DFT results

At the r2SCANh level, hexagonal diamond (carbon) shows a calculated band gap of 4.21 eV. When C (diamond, Fd-3m) is measured, the band gap is 5.48 eV (298 K). At the HSE06+D3(BJ) level, C₁₄N₂H₆SeS (space group P1) shows a ΔHf of 0.09 eV atom⁻¹. According to PET-MAD-S 1.6 (machine-learned potential), gamma-tellurium dioxide (uniaxially strained by -2% along [001]) has a strain-induced change in total energy of 0.945 meV atom⁻¹ and a σ (uniaxial, tension positive) of -0.995 GPa. At the LDA level, O₆PdTa₂ (space group Cmmm) (remark: doubtful: it includes the strain energy of another functional's geometry) shows a ΔHf of -2.45 eV atom⁻¹.